Q: What does HSE give for Ga substituting for B in Sc2Ni6B [Fm-3m] (1 in 4) (remark: doubtful: the average over energy may be far from the value at the Fermi level itself, and can even change the other way)?
A: The density of states within about 0.4 eV of the Fermi level is 0.404 states/eV per atom.

Q: What does r2SCAN+D3(BJ) give for Sn₃Hf₂Se₁₀ [C2/m]?
A: The bulk modulus is 31 GPa.